Calculated properties

monoclinic Ga2In4PAs5 in #5 was studied in SevenNet-0 (machine-learned potential), where its VRH shear modulus G equals 20.51 GPa and its VRH Young's modulus equals 53.81 GPa.
Within GLLB-SC, tetragonal NbScBa2O6 in #123 is found to have a calculated energy band gap of 2.23 eV.
orthorhombic Ga3Au3Hf2 in #38 (-1.6% uniaxial deformation along [001]) was studied in PBEsol, where its longest Ga–X distance (X = first-shell neighbor) equals 3.188 Å and its average lateral strain equals 0.657 %.
trigonal NbTa2N3 in #156 was studied in PET-OMat-S (machine-learned potential), where its wavenumber of the lowest-lying optical phonon at the Brillouin zone centre (negative if imaginary) equals -35.38 cm^-1.